| Compound | Symmetry | Case | Functional | Remark | Result |
|---|---|---|---|---|---|
| CdS2Zn | - | film, in (11-20) orientation,, roughly 8 angstroms thick, using the ordered phase's crystallographic axes, outermost sulfur atoms replaced by selenium | GGA-PBEsol | - | avg. NN distance r_NN 2.348 angstrom; vertical distance between the top and bottom atoms 6.913 angstrom; nearest-neighbour distance from a substitution site to the rest of the slab 2.371 angstrom |
| WC-type CrC | P-6m2 | (11-20) surface, 5.3 Å film | GGA-PBEsol | doubtful | avg. NN distance r_NN 1.926 angstrom; film thickness (nucleus to nucleus) 3.804 angstrom; closest atom–atom distance 1.871 angstrom |
| AlBNP(11-20) surface | R3m, No. 160 | 9.5 Å thin film | GGA-PBEsol | - | avg. NN distance r_NN 1.715 angstrom; film thickness (nucleus to nucleus) 8.404 angstrom; closest atom–atom distance 1.424 angstrom |
| HgTe (mercuric telluride) | F-43m, No. 216 | (110) facet, 13.8 Å thin film | GGA-PBEsol | - | avg. NN distance r_NN 2.772 angstrom; film thickness (nucleus to nucleus) 11.99 angstrom; closest atom–atom distance 2.755 angstrom |
| NbSi4W(010) surface | P2_1/m, No. 11 | 4.6 Å thin film | GGA-PBEsol | - | avg. NN distance r_NN 2.538 angstrom; film thickness (nucleus to nucleus) 2.721 angstrom; closest atom–atom distance 2.515 angstrom |
| Cs4CdAsP | R3m | (11-20) surface, 12.4 Å film | r²SCAN | - | avg. NN distance r_NN 3.068 angstrom; film thickness (nucleus to nucleus) 9.918 angstrom; closest atom–atom distance 2.393 angstrom |
| ReSSe | R3m | sheet, 2 layers | PBE+D3(BJ) | - | avg. NN distance r_NN 2.442 angstrom; vertical distance between the top and bottom atoms 9.857 angstrom; mean interlayer spacing ⟨d⟩ 6.439 angstrom |
| Cu5Zn2(001) surface | C2/m, No. 12 | 11.6 Å thin film | GGA-PBEsol | - | avg. NN distance r_NN 2.483 angstrom; film thickness (nucleus to nucleus) 10.61 angstrom; closest atom–atom distance 2.440 angstrom |